Calculated properties

[r2SCAN+rVV10] HfAl₂O₅ glass, reaction Hf-O + H2 → Hf-H + H-O of one molecule with one Hf-O bond, at one 2.11 Å bond picked as typical, with the attacked Hf bonded to 7 O, and the leaving O to 2 Al and 1 Hf at angles of 100° and 101° to the bond, before the molecule comes (remark: a learned potential made the glass): q_Bader(attacked Hf) = 2.63 e, Bader charge of the leaving oxygen = -1.53 e
[r2SCAN+rVV10] Hf₂Si₂O₅N₂ glass, reaction Hf-O + NH3 → Hf-NH2 + H-O of one molecule with one Hf-O bond, at one 1.96 Å bond picked for a low product, with the attacked Hf bonded to 6 O, and the leaving O to 2 Hf at an angle of 147° to the bond, with the molecule beside it, before it reacts (remark: a learned potential made the glass; other bonds change too): q_Bader(attacked Hf) = 2.62 e, Bader charge of the leaving oxygen = -1.21 e, Bader effective charge of the N atom originating from the molecule = -1.33 e, partial charge (Bader) on the transferred H = 0.44 e